Simulation summary

monoclinic hafnium(IV) oxide, complex formed by substitutional silicon on the hafnium site and a missing oxygen atom, in its lowest form at each charge / DFT-r2SCAN (remark: not checked against measurements) / transition level above valence band (0/-1) 3.68 eV / pressure coefficient of the transition level's height above the valence band (0/-1) 11 meV/GPa / pressure coefficient of the transition level's depth below the conduction band (0/-1) -6 meV/GPa